Calculated properties

With DFT (r2SCAN), we obtain for F2La2OSe (space group R-3m) an occupation n_5d per La atom of 1.2, a band center ε_5d − E_VBM of occupied La states of -3.17 eV, an occupation n_4f per La atom of 0.2, a band center ε_4f − E_VBM of occupied La states of -2.38 eV, an occupation n_2p per O atom of 4.7 and a band center ε_2p − E_VBM of occupied O states of -2.27 eV.
With DFT (r2SCAN), we obtain for Li7CoN4 (space group P42/nmc) an occupation n_3d per Co atom of 7.1, a band center ε_3d − E_VBM of occupied Co states of -3.92 eV, an occupation n_2p per N atom of 4.6 and a band center ε_2p − E_VBM of occupied N states of -3.27 eV.
Calculations on Na2O6SnTe (space group P-31c) with DFT (r2SCAN) yield an occupation n_5s per Sn atom of 0.7, a band center ε_5s − E_VBM of occupied Sn states of -5.76 eV, an occupation n_5p per Sn atom of 0.9, a band center ε_5p − E_VBM of occupied Sn states of -3.30 eV, an occupation n_5s per Te atom of 0.7 and a band center ε_5s − E_VBM of occupied Te states of -8.91 eV.
With DFT (r2SCAN), we obtain for CaRuSn (space group P4/nmm) an occupation n_4d per Ru atom of 7.8, an occupied Ru 4d band center relative to the Fermi level of -1.65 eV, an occupation n_5s per Sn atom of 1.5, an occupied Sn 5s band center relative to the Fermi level of -7.56 eV, an occupation n_5p per Sn atom of 3.1 and an occupied Sn 5p band center relative to the Fermi level of -2.53 eV.
Calculations on CuFLaP (space group P4/nmm) with DFT (r2SCAN) yield an occupation n_5d per La atom of 1.7, an occupied La 5d band center relative to the Fermi level of -4.45 eV, an occupation n_4f per La atom of 0.2, an occupied La 4f band center relative to the Fermi level of -3.24 eV, an occupation n_3d per Cu atom of 9.7 and an occupied Cu 3d band center relative to the Fermi level of -3.48 eV.
With DFT (r2SCAN), we obtain for Mn5Pd4Pt (space group Pmmm) an occupation n_3d per Mn atom of 5.4, an occupied Mn 3d band center relative to the Fermi level of -3.91 eV, an occupation n_4d per Pd atom of 9.4, an occupied Pd 4d band center relative to the Fermi level of -3.84 eV, an occupation n_5d per Pt atom of 9.1 and an occupied Pt 5d band center relative to the Fermi level of -4.09 eV.
Calculations on BiCdO6Pu (space group P-31c) with r²SCAN+U yield an occupation n_6s per Bi atom of 1.8, a band center ε_6s − E_VBM of occupied Bi states of -7.42 eV, an occupation n_6p per Bi atom of 1.2, a band center ε_6p − E_VBM of occupied Bi states of -3.68 eV, an occupation n_4d per Cd atom of 9.9 and a band center ε_4d − E_VBM of occupied Cd states of -6.71 eV.
With DFT (r2SCAN), we obtain for EuPb6Y (space group P4/mmm) an occupation n_6s per Pb atom of 1.7, an occupied Pb 6s band center relative to the Fermi level of -8.58 eV, an occupation n_6p per Pb atom of 2.4 and an occupied Pb 6p band center relative to the Fermi level of -2.62 eV.
Calculations on MoTaW14 (space group Cmmm) with DFT (r2SCAN) yield an occupation n_5d per Ta atom of 4.0, an occupied Ta 5d band center relative to the Fermi level of -2.83 eV, an occupation n_5d per W atom of 4.9, an occupied W 5d band center relative to the Fermi level of -3.12 eV, an occupation n_4d per Mo atom of 5.2 and an occupied Mo 4d band center relative to the Fermi level of -3.02 eV.
With r²SCAN+rVV10, we obtain for Ba2In2MgP4 (space group C2/m) an occupation n_5p per Ba atom of 6.0, a band center ε_5p − E_VBM of occupied Ba states of -13.76 eV, an occupation n_5s per In atom of 1.0, a band center ε_5s − E_VBM of occupied In states of -6.82 eV, an occupation n_5p per In atom of 1.9 and an occupation n_3p per P atom of 4.4.
Calculations on LaPaGe2O8 (space group I-4m2) with DFT (r2SCAN) yield an occupation n_2p per O atom of 4.8 and a band center ε_2p − E_VBM of occupied O states of -1.91 eV.
With r²SCAN+U, we obtain for CuO6TeTi (space group C2/c) an occupation n_5p per Te atom of 1.2, a band center ε_5p − E_VBM of occupied Te states of -5.50 eV, an occupation n_2p per O atom of 5.0 and a band center ε_2p − E_VBM of occupied O states of -2.60 eV.